Compound, Space group, System, Method, Result
Ti5Ta2Si2N10, R-3m, -, DFT (r2SCAN), energy of formation -1.58 eV per atom
PdNi2Ta, "I4/mmm, tetragonal", neutral Ni vacancy, DFT (r2SCAN), change of the net moment by a vacancy 0.00 μB
Ta2Te, P4/nmm, -, r2SCAN+rVV10, density 12.58 g/cm³; cohesive energy 6.65 eV/atom; states at Fermi level 0.815 per eV per atom
Ti2La2SiO9, "C2/m, monoclinic", -, DFT (r2SCAN), density 5.19 g/cm³; energy above competing phases -6 meV/atom; cohesive energy 6.90 eV/atom